We ran r²SCAN+rVV10 on the reaction SnH3* + H* → SnH2* + H2(g) (elimination from an adsorbed fragment; the group's H leaves with the other site's H) at the two atoms of one dimer (Ge-SnH3 and Ge-H) on otherwise hydrogen-covered, 2×1-reconstructed (001) surface of silicon (simulation box cross-sectional area: 2.36 nm2) (remark: its k-points omit Γ, so the gap may be too wide) and found that its highest occupied level of the slab relative to the vacuum level before the reaction is -5.38 eV and its E_LUMO − E_vac of the slab before reaction is -3.40 eV.
We ran r²SCAN+rVV10 on the etch step (*Si)GeH3 + H2O(g) → *SiH + GeH3(OH)(g) (H2O breaking the last Ge-Si back bond) on H-covered Si(111) with one adatom bound to each topmost Si (simulation box with 1.15 nm² in-plane area) (remark: its k-points omit Γ, so the gap may be too wide) and found that its highest occupied level of the slab relative to the vacuum level before reaction is -5.06 eV, its vacuum-aligned LUMO level of the starting slab is -3.62 eV and its vacuum-referenced energy of the slab's highest occupied state after reaction and desorption of any volatile product is -5.05 eV.
We ran r²SCAN+rVV10 on the etch step (*O)SiF3 + CF4(g) → *OCF3 + SiF4(g) (CF4 breaking the last Si-O back bond; once the site has reacted with 2 HF) on α-cristobalite SiO2(101) slab terminated by 4.9 single Si–OH groups per nm² of surface (simulation box with 1.63 nm² in-plane area) and found that its highest occupied level of the slab relative to the vacuum level before reaction is -8.26 eV, its vacuum-aligned LUMO level of the starting slab is -1.62 eV and its outward dipole moment of the cell at the TS relative to the unreacted surface is 0.51 e Å.
When the reaction N-AlEt2* + H → N-AlEt(CH2CH2)* + H2 (hydrogen abstraction by a radical; following N-H* + AlEt3 → N-AlEt2* + C2H6; the grafted Al is bonded to one N and one NH2 of the surface) on NH2/H-terminated AlN(10-10) (one NH2 per surface Al, one H per surface N) (simulation box cross-sectional area: 0.93 nm2) is calculated with r²SCAN+rVV10, the vacuum-referenced highest occupied level of the reacted slab once any volatile product has desorbed is -4.02 eV, the vacuum-aligned lowest empty level of the slab after reaction and purge of any gaseous product is -1.60 eV and the difference in surface-normal dipole per cell, reacted surface without any gaseous product minus the step's starting surface (positive towards the vacuum) is -0.06 e Å.
When the reaction N-SiH3* + NH2 → N-SiH2* + NH3 (hydrogen abstraction by a radical; following N-H* + SiH3(NiPr2) → N-SiH3* + HNiPr2; the grafted Si is bonded to one NH of the surface) on β-Si3N4(0001) terminated with 6.0 NH2 and 6.0 NH groups per nm² (simulation box cross-sectional area: 1.50 nm2) is calculated with r²SCAN+rVV10, the vacuum-referenced highest occupied level of the reacted slab once any volatile product has desorbed is -4.30 eV, the vacuum-aligned lowest empty level of the slab after reaction and purge of any gaseous product is -2.17 eV and the difference in surface-normal dipole per cell, reacted surface without any gaseous product minus the step's starting surface (positive towards the vacuum) is -0.05 e Å.
We ran HSE06//r²SCAN+rVV10 on initially bare wurtzite ZnO(10-10) with 3.0 O per 100 Å² each replaced by 2 F (periodic surface cell, 1.34 nm² in area) and found that its valence band maximum of the slab relative to vacuum is -7.67 eV and its LUMO energy of the slab with respect to the vacuum level is -5.10 eV.
When amorphous HfO2 with 6.7 OH per nm², after adsorbing 0.8 HCl per nm² (1.20 nm² cell) is calculated with r²SCAN+rVV10 (remark: a rebuilt layer, which a real surface needn't reach; one patch of a glass that a learned potential made), the valence band maximum of the slab relative to vacuum is -6.02 eV and the LUMO energy of the slab with respect to the vacuum level is -1.81 eV.